1. Ga3AlP2As2 [Fmm2], +1.5% equibiaxial strain in (100): r²SCAN mean atomic volume 22.0 Å³ per atom